DFT results

Task: estimate the DFT (r2SCAN) result for interstitial Co in PbZrO3 (space group Pbam).
Answer: cobalt Bader net charge at a total defect charge of -3 -0.33 e

Task: estimate the r²SCAN+rVV10 result for the reaction O-H* + GaBr3 → O-GaBr2* + HBr (first ligand exchange) on hydroxylated β-Ga2O3(010) with a terminal-OH coverage of 5.8 per nm² and a bridging-OH coverage of 5.8 per nm² (surface supercell of 1.37 nm²) (remark: the saddle may be that of another motion).
Answer: zero-point vibrational energy correction to Ea, relative to an intermediate -0.13 eV and ZPE correction to the apparent activation barrier, measured from the separated reactants -0.12 eV

Task: estimate the DFT-LDA result for polar orthorhombic (Pca21) HfO2 with La on 12.5% of the cation sites and compensating vacancies on 3.12% of the O sites, with the dopants filling adjacent cation planes in turn, normal to the polar phase's b axis (unclamped Hf28La4O62 supercell, homogeneous polarization inversion that interconverts the polar and nonpolar layers) (remark: not checked against measurements).
Answer: energy barrier for polarization reversal 58.8 meV per formula unit, energy difference between the reversed and initial states at fixed dopant positions 33.8 meV per formula unit and Ps = ΔP/2 along the c axis 42.3 μC/cm²

Task: estimate the hybrid DFT (HSE06) result for Mo on In's site next to a vacancy of In in bixbyite In2O3 (space group Ia-3) (charge +1, spin 1/2, on the In site with 6 O at a mean 2.18 Å and the In site with 6 O at a mean 2.19 Å, about C1 symmetry, nucleus: In with 6 O at 2.11 to 2.22 Å, 2.16 Å from the atom with the most spin) (remark: this charge is never the stable one; the isotropic part lacks core polarization).
Answer: ¹¹⁵In HFC tensor principal value closest to zero -120 MHz, indium-115 hyperfine tensor eigenvalue with the second-largest absolute value -123 MHz and A(¹¹⁵In) principal value (largest in magnitude) -128 MHz

Task: estimate the DFT (PBEsol) result for polar o-phase (Pca21) Hf0.5Zr0.5O2 containing uncompensated O vacancies at a site concentration of 3.12% ((111) film, +2% biaxial strain, Hf16Zr16O62 SQS cell, homogeneous polarization switching via the tetragonal phase) (remark: not checked against measurements; the tetragonal structure is distorted).
Answer: energy barrier for polarization reversal 53.0 meV per formula unit, energy difference between the reversed and initial states at fixed dopant positions -3.3 meV per formula unit and Ps = ΔP/2 along the c axis 51.2 μC/cm²

Task: estimate the RPBE on r²SCAN geometries result for Sb solute in TaN (space group P-6m2) (chemical-potential range limited by precipitation of the pure elements or by vacancies forming spontaneously, without other compounds as competing phases) (remark: the same calculation in r2SCAN missed its lab check).
Answer: Ta-rich equilibrium activation enthalpy of diffusion via V_Ta, with its most stable site as the zero of energy 6.09 eV and equilibrium activation energy for diffusion by the Ta vacancy mechanism, relative to its most stable site (N-rich limit) 4.20 eV

Q: What does DFT (PBEsol) give for the band of the bend of OH bonded to two Zn (mixed with the bend of OH bonded to Ga; bend of OH bonded to Al and Zn; the higher in wavenumber of 2 such; one mode per cell) at the reacting site after the step O-AlCl2* + H2O → O-AlCl(OH)* + HCl (earlier: AlCl3 monomer binds at O-H and loses Cl as HCl) on InGaZnO4 (amorphous, surface OH: 6.9 nm⁻²) (simulation cell of 1.2 nm²) (remark: not checked against measurements; one small patch, and a learned potential made the glass; the product may have lower forms)?
A: The infrared intensity per cell for polarization perpendicular to the surface is 12 km/mol.

Task: estimate the r²SCAN + transition-state theory result for an O vacancy filled by one H in amorphous SnO2 (averaged over sites) (remark: a learned potential made the glass; not checked against measurements; in r2SCAN it would probably ionise first at some sites; leaves out hops that are too fast for the theory, which lowers the mean).
Answer: log10 k_hop(100 °C) in s⁻¹, minimum-Ea transfer of H from a metal cation to a lattice oxygen giving OH, charge state +1 1.8, log10 k_hop(250 °C) in s⁻¹, minimum-Ea transfer of H from a metal cation to a lattice oxygen giving OH, charge state +1 5.1 and log10 k_hop(400 °C) in s⁻¹, minimum-Ea transfer of H from a metal cation to a lattice oxygen giving OH, charge state +1 6.9